wurtzite gallium nitride [P63mc, hexagonal], Rh_i, charge +1, spin 1, about C3v symmetry, nucleus: N with 4 Ga at 1.94 to 2.05 Å and 1 Rh at 2.42 Å, 2.42 Å from the atom with the most spin, mean of 3 alike / HSE06 / principal ¹⁴N hyperfine value (smallest in size) 16.4 MHz / principal ¹⁴N hyperfine value (middle in size) 16.4 MHz / principal ¹⁴N hyperfine value (largest in size) 23.5 MHz / core-polarization part of the isotropic ¹⁴N hyperfine coupling -1.93 MHz